Calculated properties

Calculations on the PtCoO2 (0001) (R-3m)/NbPd3 (112) (I4/mmm) interface with r2SCAN+rVV10 yield a work of separation of 5.89 J/m², a shortest distance across of 2.60 Å and a contact potential of 0.43 eV.
Calculations on the YSi2 (001) (I4_1/amd)/CuScO2 (11-20) (P6_3/mmc) interface with r2SCAN+rVV10 (remark: this method failed a lab check: work of separation) yield a work of separation of 1.03 J/m².